DFT results

yttrium aluminum germanide (Y$_{4}$AlGe$_{3}$) (Pmm2)
functional: DFT (r2SCAN)
elastic tensor component C$_{11}$: 157 GPa
elastic tensor component C$_{12}$: 61.6 GPa
elastic tensor component C$_{13}$: 23.4 GPa
elastic tensor component C$_{22}$: 145 GPa
elastic tensor component C$_{23}$: 39.8 GPa
elastic tensor component C$_{33}$: 179 GPa

calcium cobalt rhodium oxide (Ca$_{3}$CoRhO$_{6}$) (P-1)
functional: r2SCAN+U
elastic tensor component C$_{45}$: 11.2 GPa
elastic tensor component C$_{46}$: 10.5 GPa
elastic tensor component C$_{56}$: 12.1 GPa

zinc metatitanate (P-1)
functional: DFT (r2SCAN)
elastic tensor component C$_{44}$: 22.5 GPa
elastic tensor component C$_{55}$: 26.2 GPa
elastic tensor component C$_{66}$: 26.8 GPa
elastic tensor component C$_{14}$: -11.3 GPa
elastic tensor component C$_{15}$: -17.0 GPa
elastic tensor component C$_{16}$: 17.9 GPa

Fe-Rh-Ga compound FeRh$_{6}$Ga$_{5}$ (Cmmm)
functional: DFT (r2SCAN)
elastic tensor component C$_{44}$: 93.9 GPa
elastic tensor component C$_{55}$: 97.9 GPa
elastic tensor component C$_{66}$: 69.7 GPa

fergusonite lutetium niobate
functional: DFT (r2SCAN)
elastic tensor component C$_{11}$: 250 GPa
elastic tensor component C$_{12}$: 87.9 GPa
elastic tensor component C$_{13}$: 172 GPa
elastic tensor component C$_{22}$: 249 GPa
elastic tensor component C$_{23}$: 89.0 GPa
elastic tensor component C$_{33}$: 285 GPa

manganese molybdenum fluoride (MnMoF$_{6}$) (P-1)
functional: r2SCAN+U
elastic tensor component C$_{44}$: 34.8 GPa
elastic tensor component C$_{55}$: 33.2 GPa
elastic tensor component C$_{66}$: 23.8 GPa
elastic tensor component C$_{14}$: -17.6 GPa
elastic tensor component C$_{15}$: -2.6 GPa
elastic tensor component C$_{16}$: -0.4 GPa

C16H14CdN4O2Se2 (P21/c)
functional: r2SCAN+rVV10
elastic tensor component C$_{46}$: 2.3 GPa

Pd-Pt-Ag compound Pd$_{4}$PtAg$_{5}$ (P-1)
functional: DFT (r2SCAN)
elastic tensor component C$_{11}$: 231 GPa
elastic tensor component C$_{12}$: 102 GPa
elastic tensor component C$_{13}$: 112 GPa
elastic tensor component C$_{22}$: 213 GPa
elastic tensor component C$_{23}$: 118 GPa
elastic tensor component C$_{33}$: 205 GPa

Ca$_{2}$Ni$_{2}$Ge$_{2}$N (C2/m)
functional: DFT (r2SCAN)
elastic tensor component C$_{44}$: 59.0 GPa
elastic tensor component C$_{55}$: 47.2 GPa
elastic tensor component C$_{66}$: 52.2 GPa
elastic tensor component C$_{15}$: 1.0 GPa
elastic tensor component C$_{25}$: 7.9 GPa
elastic tensor component C$_{35}$: -13.1 GPa

MnPd4Al3 (R-3m)
functional: DFT (r2SCAN)
elastic tensor component C$_{11}$: 255 GPa
elastic tensor component C$_{12}$: 126 GPa
elastic tensor component C$_{13}$: 103 GPa
elastic tensor component C$_{33}$: 274 GPa
elastic tensor component C$_{44}$: 46.6 GPa
elastic tensor component C$_{14}$: -29.9 GPa

silver palladium telluride (AgPd$_{2}$Te$_{2}$) (C2/m)
functional: DFT (r2SCAN)
elastic tensor component C$_{46}$: -4.2 GPa

Ba-Rh-In compound Ba$_{2}$Rh$_{2}$In (C2/c)
functional: DFT (r2SCAN)
elastic tensor component C$_{44}$: 20.2 GPa
elastic tensor component C$_{55}$: 20.5 GPa
elastic tensor component C$_{66}$: 21.9 GPa
elastic tensor component C$_{15}$: -7.1 GPa
elastic tensor component C$_{25}$: -0.7 GPa
elastic tensor component C$_{35}$: -1.0 GPa

iron diantimonide (I4/mcm)
functional: DFT (r2SCAN)
elastic tensor component C$_{11}$: 129 GPa
elastic tensor component C$_{12}$: 60.1 GPa
elastic tensor component C$_{13}$: 49.1 GPa
elastic tensor component C$_{33}$: 135 GPa
elastic tensor component C$_{44}$: 17.2 GPa
elastic tensor component C$_{66}$: 46.1 GPa

C$_{8}$H$_{5}$LiO$_{4}$ (P2$_{1}$/c)
functional: r2SCAN+rVV10
elastic tensor component C$_{46}$: 16.6 GPa

Ti-Mo compound Ti$_{4}$Mo$_{3}$ (C2/m)
functional: DFT (r2SCAN)
elastic tensor component C$_{44}$: 27.2 GPa
elastic tensor component C$_{55}$: 72.7 GPa
elastic tensor component C$_{66}$: 69.5 GPa
elastic tensor component C$_{15}$: -2.9 GPa
elastic tensor component C$_{25}$: 4.9 GPa
elastic tensor component C$_{35}$: -3.8 GPa

samarium molybdenum carbide (Sm$_{2}$Mo$_{2}$C$_{3}$) (C2/m)
functional: DFT (r2SCAN)
elastic tensor component C$_{44}$: 57.4 GPa
elastic tensor component C$_{55}$: 66.3 GPa
elastic tensor component C$_{66}$: 80.3 GPa
elastic tensor component C$_{15}$: -29.5 GPa
elastic tensor component C$_{25}$: 6.5 GPa
elastic tensor component C$_{35}$: 7.4 GPa